Calculated properties

HSE06 gives a defect pair of a Si antisite on the N site and Mg substituting for Si in beta-Si3N4 (charge -2, spin 1/2, on the N site with 3 Si at a mean 1.74 Å, about Cs symmetry, nucleus: Mg with 4 N at 1.89 to 2.29 Å and 1 Si at 2.46 Å, part of the defect, 2.46 Å from the atom with the most spin) (remark: the isotropic part lacks core polarization) a ²⁵Mg A-tensor eigenvalue closest to zero of -6.03 MHz, a magnesium-25 hyperfine interaction along the principal axis of second-strongest coupling of -6.10 MHz and a principal value of A(²⁵Mg) with the greatest magnitude of -13.7 MHz. HSE06 predicts that Mg on Ti's site next to a vacancy of O in rutile TiO2 (P42/mnm) (charge -1, spin 1/2, about C1 symmetry, nucleus: Mg with 5 O at 1.95 to 2.04 Å, part of the defect, 3.38 Å from the atom with the most spin) (remark: the isotropic part lacks core polarization) has a ²⁵Mg A-tensor eigenvalue closest to zero of 0.06 MHz, a magnesium-25 hyperfine interaction along the principal axis of second-strongest coupling of 0.08 MHz and a principal value of A(²⁵Mg) with the greatest magnitude of -0.22 MHz.